Simulation summary

With DFT (PBEsol), we obtain for neutral antisite Si on the Ge sublattice (site 1 of 2) in Si2CGe (space group R3m, No. 160) (32-atom simulation cell) a mean radial displacement of the defect's first coordination shell (positive outward) of -0.036 Å and a largest atomic shift in the host crystal of 0.037 Å.
With r2SCAN meta-GGA, we obtain for a neutral vacancy on the O sublattice in Na2MoO4 (disodium molybdate) (space group Fd-3m, No. 227) (28-atom simulation cell) a mean radial displacement of the defect's first coordination shell (positive outward) of 0.335 Å and a largest atomic shift in the host crystal of 0.336 Å.
Calculations on a neutral vacancy on the As sublattice in Mg6As2BiSb (space group Fmm2, No. 42) (30-atom simulation cell) with DFT (PBE) yield a mean radial displacement of the defect's first coordination shell (positive outward) of 0.078 Å and a largest atomic shift in the host crystal of 0.550 Å.
Calculations on a neutral Si vacancy (5-fold site) in BaSc4Si3 (space group P4/mmm) (32-atom cell) with r2SCAN meta-GGA yield a mean radial displacement of the defect's first coordination shell (positive outward) of 0.101 Å and a largest atomic shift in the host crystal of 0.189 Å.
With DFT (PBE), we obtain for a neutral vacancy on the Co sublattice in CoNiSi4 (space group R-3m, No. 166) (24-atom simulation cell) a mean radial displacement of the defect's first coordination shell (positive outward) of -0.051 Å and a largest atomic shift in the host crystal of 0.140 Å.
With DFT-LDA, we obtain for a neutral vacancy on the Li sublattice in alpha-lithium metagallate (28-atom simulation cell) a mean radial displacement of the defect's first coordination shell (positive outward) of 0.065 Å and a largest atomic shift in the host crystal of 0.069 Å.
With r2SCAN meta-GGA, we obtain for a neutral vacancy on the Si sublattice (next to 1 Si and 3 Sn) in ordered Sn0.25Si0.75 (space group R-3m, No. 166) (32-atom simulation cell) a mean radial displacement of the defect's first coordination shell (positive outward) of -0.281 Å and a largest atomic shift in the host crystal of 0.413 Å.
With r2SCAN meta-GGA, we obtain for a neutral vacancy on the Ti sublattice in ZrTi2N3 (space group I4/mmm, No. 139) (30-atom simulation cell) a mean radial displacement of the defect's first coordination shell (positive outward) of 0.098 Å and a largest atomic shift in the host crystal of 0.169 Å.
Calculations on a neutral O vacancy in ZnO (space group F-43m) (32-atom cell) with DFT (PBEsol) yield a mean radial displacement of the defect's first coordination shell (positive outward) of -0.212 Å and a largest atomic shift in the host crystal of 0.212 Å.
Calculations on a neutral vacancy on the Se sublattice (site 3 of 3) in ordered W0.5Mo0.5Se1.5Te0.5 (space group P3m1, No. 156) (24-atom simulation cell) with PBE+D3(BJ) yield a mean radial displacement of the defect's first coordination shell (positive outward) of -0.057 Å and a largest atomic shift in the host crystal of 0.072 Å.
With DFT (PBE), we obtain for a neutral vacancy on the Au sublattice in NaAu2 (space group I41/amd, No. 141) (-0.5% biaxial strain in the (001) plane, 24-atom supercell) a mean radial displacement of the defect's first coordination shell (positive outward) of -0.018 Å and a largest atomic shift in the host crystal of 0.109 Å.
With DFT (PBEsol), we obtain for a neutral vacancy on the Ga sublattice in Sc2YGaN4 (space group Pmmm, No. 47) (32-atom simulation cell) a mean radial displacement of the defect's first coordination shell (positive outward) of 0.134 Å and a largest atomic shift in the host crystal of 0.191 Å.
With DFT (PBEsol), we obtain for a neutral Ni vacancy in BaNiSe2 (space group R-3m) (32-atom cell) a mean radial displacement of the defect's first coordination shell (positive outward) of 0.161 Å and a largest atomic shift in the host crystal of 0.196 Å.
Calculations on a neutral vacancy on the O sublattice (4-fold site) in ordered SrHf0.5Ti0.5O3 (space group I4/m, No. 87) (30-atom simulation cell) with DFT (PBEsol) yield a mean radial displacement of the defect's first coordination shell (positive outward) of 0.039 Å and a largest atomic shift in the host crystal of 0.109 Å.
With DFT (PBE), we obtain for neutral antisite As on the Sb sublattice (site 1 of 3) in In6AsSb5 (space group P-4m2, No. 115) (24-atom simulation cell) a mean radial displacement of the defect's first coordination shell (positive outward) of -0.130 Å and a largest atomic shift in the host crystal of 0.133 Å.
Calculations on a neutral vacancy on the O sublattice in α-tellurium(IV) oxide (space group P41212, No. 92) (24-atom simulation cell) with r2SCAN meta-GGA yield a mean radial displacement of the defect's first coordination shell (positive outward) of -0.118 Å and a largest atomic shift in the host crystal of 0.246 Å.
Calculations on a neutral vacancy on the Ga sublattice (site 1 of 2) in InGa2N3 (space group P63mc, No. 186) (36-atom simulation cell) with DFT (PBE) yield a mean radial displacement of the defect's first coordination shell (positive outward) of 0.373 Å and a largest atomic shift in the host crystal of 0.420 Å.
Calculations on a neutral vacancy on the C sublattice (site 2 of 2) in ZrTa2C3 (space group Immm, No. 71) (30-atom simulation cell) with r2SCAN meta-GGA yield a mean radial displacement of the defect's first coordination shell (positive outward) of 0.081 Å and a largest atomic shift in the host crystal of 0.121 Å.
Calculations on neutral antisite Mo on the Te sublattice in MoSeTe (space group P-6m2, No. 187) (24-atom simulation cell) with rev-vdW-DF2 yield a mean radial displacement of the defect's first coordination shell (positive outward) of -0.128 Å and a largest atomic shift in the host crystal of 0.129 Å.
Calculations on neutral antisite As on the Zn sublattice in RbZn4As3 (space group P4/mmm, No. 123) (32-atom simulation cell) with r2SCAN meta-GGA yield a mean radial displacement of the defect's first coordination shell (positive outward) of 0.064 Å and a largest atomic shift in the host crystal of 0.193 Å.
Calculations on a neutral vacancy on the Se sublattice in NiTeSe (space group P3m1, No. 156) (27-atom simulation cell) with DFT (PBEsol) yield a mean radial displacement of the defect's first coordination shell (positive outward) of 0.189 Å and a largest atomic shift in the host crystal of 0.223 Å.
Calculations on a neutral vacancy on the Te sublattice in wurtzite magnesium telluride (36-atom simulation cell) with DFT (PBEsol) yield a mean radial displacement of the defect's first coordination shell (positive outward) of -0.390 Å and a largest atomic shift in the host crystal of 0.572 Å.
With DFT (PBE), we obtain for a neutral vacancy on the Te sublattice in Li3SrGaTe4 (space group P-43m, No. 215) (36-atom simulation cell) a mean radial displacement of the defect's first coordination shell (positive outward) of 0.451 Å and a largest atomic shift in the host crystal of 1.209 Å.
With DFT (PBE), we obtain for a neutral O vacancy (next to 1 Al and 1 Cu) in Cu3In2AlO6 (space group C2/m) (36-atom cell) (remark: doubtful: the result may have an error that comes from the set-up or the analysis) a mean radial displacement of the defect's first coordination shell (positive outward) of -0.015 Å.
With r2SCAN meta-GGA, we obtain for a neutral W-on-Ti antisite in TiTaWN3 (space group P3m1) (24-atom cell) a mean radial displacement of the defect's first coordination shell (positive outward) of -0.015 Å and a largest atomic shift in the host crystal of 0.033 Å.
Calculations on neutral antisite Co on the Zn sublattice in CoZnO2 (space group P-4m2, No. 115) (32-atom simulation cell) with DFT (PBEsol) yield a mean radial displacement of the defect's first coordination shell (positive outward) of -0.028 Å and a largest atomic shift in the host crystal of 0.077 Å.
Calculations on a neutral vacancy on the Sc sublattice in ordered Sc0.25Al0.75N (space group Pmm2, No. 25) (32-atom simulation cell) with DFT (PBE) yield a mean radial displacement of the defect's first coordination shell (positive outward) of 0.152 Å and a largest atomic shift in the host crystal of 0.198 Å.
With DFT-LDA, we obtain for a neutral vacancy on the Ba sublattice in BaPtP (space group P213, No. 198) (24-atom simulation cell) a mean radial displacement of the defect's first coordination shell (positive outward) of -0.022 Å and a largest atomic shift in the host crystal of 0.167 Å.
With r2SCAN meta-GGA, we obtain for a neutral In-on-Al antisite in LuInScAlO6 (space group R3) (40-atom cell) a mean radial displacement of the defect's first coordination shell (positive outward) of 0.175 Å and a largest atomic shift in the host crystal of 0.226 Å.
With DFT (PBEsol), we obtain for a neutral Si vacancy (3-fold site) in LaMnSi2 (space group Cmcm) (32-atom cell) a mean radial displacement of the defect's first coordination shell (positive outward) of 0.029 Å and a largest atomic shift in the host crystal of 0.132 Å.
With DFT (PBE), we obtain for a neutral vacancy on the Li sublattice in HT-lithium cobalt dioxide (28-atom simulation cell) a mean radial displacement of the defect's first coordination shell (positive outward) of 0.051 Å and a largest atomic shift in the host crystal of 0.089 Å.
Calculations on neutral antisite Sc on the Sb sublattice in ScGe2SbTe5 (space group P3m1, No. 156) (36-atom simulation cell) with rev-vdW-DF2 yield a mean radial displacement of the defect's first coordination shell (positive outward) of -0.144 Å and a largest atomic shift in the host crystal of 0.265 Å.